Crystal, Symmetry, System, Functional, Remark, Result
clean (110) facet of W, -, "tetrakis(tert-butoxo)hafnium adsorbed on a full inhibitor layer of butanethiol (bound by BuSH → C4H9* + S* + ½ H2; 2.7 per nm²), less one molecule per cell,, 1.48 nm² supercell, gas pressure 10 Pa", transition-state theory on rev-vdW-DF2//r2SCAN+rVV10, not checked against measurements; with estimated vibrations, "log10 of the equilibrium fractional coverage by the intact molecule, ignoring reactions (250 °C) -8.0"
Ru, P6_3/mmc, Co on Ru's site at the top of the slip by 1/3[1-100] on (0001), PBEsol on r2SCAN geometries, not checked against measurements; the reference site may not be converged; this method finds another magnetic state, "segregation energy (on the site nearest the fault plane, negative if bound) -0.121 eV"
an isolated pair of neutral F and Nb atoms, -, "lowest electronic state found, classical scattering by the repulsive part of the potential, F striking Nb at rest, by laboratory energy", scalar-relativistic r2SCAN, not checked against measurements, nuclear stopping cross section (at 120 eV) 91.2 eV Å²; nuclear stopping cross section (at 361 eV) 168 eV Å²; nuclear stopping cross section (at 1204 eV) 287 eV Å²; nuclear stopping cross section (at 3613 eV) 391 eV Å²
the reaction SiClCH3* → SiCH3* + Cl* on Ni-terminated δ-Ni2Si(100) (axes b < a < c), -, -, harmonic transition-state theory on RPBE//rev-vdW-DF2, -, "log10 of the forward rate constant in s⁻¹ (200 °C) 12.0; log10 of the forward rate constant in s⁻¹ (300 °C) 12.1; log10 of the forward rate constant in s⁻¹ (400 °C) 12.2; log10 of the backward rate constant in s⁻¹ (300 °C, per site at unit coverages) 10.2"